When osbornite (NTi) is calculated with r2SCAN meta-GGA, the resistivity at 300 K of a square wire 8 nm wide in r2SCAN, with any correction for spin-orbit coupling is 21.1 μΩ cm, the Drude lifetime of the electrons at 300 K in r2SCAN, with any correction for spin-orbit coupling is 4.8 fs, the phonon-limited resistivity at 77 K by Ziman's formula in r2SCAN, with any correction for spin-orbit coupling is 1.19 μΩ cm, the plasma energy in r2SCAN, with any correction for spin-orbit coupling is 7.86 eV, the rise of the phonon-limited resistivity with temperature at 300 K is 0.435 % per K and the ratio of the highest to the lowest resistivity by direction in r2SCAN, with any correction for spin-orbit coupling is 1.00.